DFT results

compound; system; theory; remark; core-level Pt 4f7/2 binding energy (from the Fermi level, calibrated to one measured line) [eV]; core-level Pt 4f7/2 binding-energy shift (relative to the substrate's own line) [eV]
(2×2) phase of fcc-site O on Pt(111) at 1/4 ML coverage; "surface Pt atom (bonded to 9 Pt, and to C of the adsorbate; 1.0 Å below the adsorbate-free surface's top heavy atom; one of 2 alike) beside the adsorbed product of the step Ru(dmbd)(CO)3 → C9H9O3Ru* + H* (Ru(dmbd)(CO)3 dissociates at a C-H bond of one of the diene's methyls; dmbd = 2,3-dimethylbutadiene), adsorbed at an areal density of 0.94/nm²"; PBEsol ΔSCF on r2SCAN+rVV10 geometries; "its lab check passed, but had no case like this; the program warned about the relaxation's electronic state; the product may have lower forms"; 71.26; 0.19